Calculated properties

scheelite-type SrWO4, +0.8% [110] uniaxial strain by SCAN0 => calculated band gap 7.09 eV